DFT results

In experiments on LiI (Fm-3m), the electron affinity is 1.4 eV.
Q: What does PBEsol give for the (110) face of cubic LiI (4.2 Å thick)?
A: The CBM depth below vacuum is 2.13 eV.

Q: What does LDA give for the (010) face of orthorhombic NaC (space group Immm) (16.2 Å thick)?
A: The CBM depth below vacuum is 2.15 eV.